Hafnium-site cobalt in monoclinic hafnium(IV) oxide (lowest-energy configuration for each charge state) was studied in DD-r2SCAN (remark: the supercell may bias an open shell's anisotropy; not checked against measurements), where its slope of defect formation energy vs. (001) biaxial tensile strain, charge state -1, Fermi level at VBM equals 77 meV/% and its slope of defect formation energy vs. tensile strain, uniaxial stress along [100], charge -1, Fermi level at the valence band edge equals -17 meV/%. F on O's site next to Li on Zn's site in InGaZnO4 (space group P2/m) (with its cations ordered, in its lowest form at each charge) was studied in DD-r2SCAN (remark: the supercell may bias an open shell's anisotropy; not checked against measurements), where its slope of defect formation energy vs. (001) biaxial tensile strain, charge state +1, Fermi level at VBM equals -15 meV/% and its slope of defect formation energy vs. tensile strain, uniaxial stress along [100], charge +1, Fermi level at the valence band edge equals -9 meV/%.